{"compound": "Be3ZnTe4", "space_group": "P-43m", "method": "HSE06", "calculated widest DOS gap near the Fermi level EF [eV]": 2.705, "calculated occupied-unoccupied gap [eV]": 2.705}
{"compound": "NaBeP", "space_group": "P-6m2", "method": "HSE06", "cell volume per atom [Å^3/atom]": 17.3}
{"compound": "Ta2N", "space_group": "P-31m", "system": "Br substituting for N (site 1 of 2), 1 in 9", "method": "rev-vdW-DF2", "remark": "doubtful: it includes the strain energy of another functional's geometry", "substitutional energy [eV]": 9.61}
{"compound": "Y4Hf2ZrO12", "space_group": "P1", "method": "r2SCAN-L", "remark": "doubtful", "orientationally averaged effective hole mass (harmonic average) [m_e]": 2.110}
{"compound": "Pb4SnSe2Te3", "space_group": "Imm2", "system": "(010) surface, 12.6 Å film", "method": "PBEsol", "ionization potential [eV]": 4.36}
{"compound": "Ca2MgAsSb", "space_group": "Cmc21", "method": "r2SCAN", "ΔEf [eV/atom]": -1.17}
{"compound": "La2PtCuGe4", "space_group": "Amm2", "system": "(010) surface plane, 4.3 Å film", "method": "PBEsol", "work function [eV]": 3.63}
{"compound": "LaNi9In2", "space_group": "P4/mbm", "system": "(100) surface, 8.2 Å film", "method": "optPBE-vdW", "work function [eV]": 4.71}
{"compound": "MgScGa", "space_group": "Pnma", "method": "BEEF-vdW", "DOS near EF (about ±0.4 eV) [states/eV per atom]": 0.616}
{"compound": "LiAlSi", "space_group": "F-43m", "system": "As substituting for Si, 1 in 16", "method": "HSE06", "calculated widest DOS gap near the Fermi level EF [eV]": 0.273, "calculated occupied-unoccupied gap [eV]": 0.000}
{"compound": "Ti10ON", "space_group": "P-1", "method": "OFR2", "calculated electronic band gap [eV]": 0.00}
{"compound": "ScNbFeGe2", "space_group": "C2/m", "method": "PBEsol", "ΔEf [eV/atom]": -0.57}
{"compound": "BeZnTe2", "space_group": "Pmc21", "method": "PBEsol+D3(BJ)", "cell volume per atom [Å^3/atom]": 23.9}
{"compound": "MgCN2", "system": "slab model of the (11-20) surface, about 8 Å thick, with Ba for the outermost Mg", "method": "HSE06", "ionization potential [eV]": 3.17}
{"compound": "chalcopyrite MgSiP2", "system": "tantalum substituting for magnesium, 1 in 10", "method": "PBEsol", "substitutional energy [eV]": 2.93}
{"compound": "Hf2V3Co", "space_group": "R-3m", "system": "neutral boron at an interstitial site, 24-atom cell, from the pure elements", "method": "r2SCAN+rVV10+SOC", "formation energy [eV]": 0.31}